* a-HfO2 with an OH site density of 6.7 sites/nm², reaction HfCp(NMe2)3 → HfCp(NMe2)3* (between the inhibitors; HfCp(NMe2)3 = (cyclopentadienyl)tris(dimethylamido)hafnium) at a full inhibitor layer of 1,3-dimethylimidazol-2-ylidene (bound by IMe + H* → C5H9N2*; 0.8 per nm²), surface cell area 1.19 nm², p = 10 Pa: transition-state theory on HSE06-D3(BJ)//r²SCAN+rVV10 (remark: not checked against measurements; from a constrained structure, not a true saddle; one patch of a glass that a learned potential made; the product can fall back, so it assumes a further step that takes 1 s; the top may be a constrained point on the way into the layer; with estimated vibrations) log10 of the net rate per site in s⁻¹, ignoring competing reactions (150 °C) 2.7, log10 of the net rate per site in s⁻¹, ignoring competing reactions (250 °C) -1.5, log10 of the net rate per site in s⁻¹, ignoring competing reactions (350 °C) -4.3